The reaction O-H* + CoCp2 → O-Co(C5H5)* + CpH (first ligand exchange) on α-cristobalite SiO₂(101) with 4.9 single Si-OH groups per nm² (surface cell area 1.63 nm²) was studied in transition-state theory on HSE06-D3(BJ)//r2SCAN+rVV10 with a ωB97M-V cluster correction (remark: r2SCAN+rVV10 missed its lab check on barriers; a higher saddle may lie on the way; a spin crossing wasn't calculated; the products lie above the transition state), where its log10 of the rate constant of crossing the barrier in s⁻¹ (from the adsorbed state, 100 °C) equals -3.2, its log10 of the rate constant of crossing the barrier in s⁻¹ (from the adsorbed state, 200 °C) equals 0.1, its log10 of the rate constant of crossing the barrier in s⁻¹ (from the adsorbed state, 300 °C) equals 2.2 and its log10 of the rate constant of crossing the barrier in s⁻¹ (from the adsorbed state, 400 °C) equals 3.7. Within transition-state theory on HSE06-D3(BJ)//r2SCAN+rVV10 with a CCSD(T) cluster correction, the reaction SiH2Cl2(g) → SiHCl2* + H* (dissociative adsorption) at two bonded surface atoms (bare Si and bare Si) on H-terminated Si(110) except at the reaction site (surface cell area 1.25 nm²) (remark: r2SCAN+rVV10 missed its lab check on barriers) is found to have a log10 of the rate constant of crossing the barrier in s⁻¹ (from the adsorbed state, 800 °C) of 9.7 and a log10 of the rate constant of crossing the barrier in s⁻¹ (from the adsorbed state, 1000 °C) of 10.0.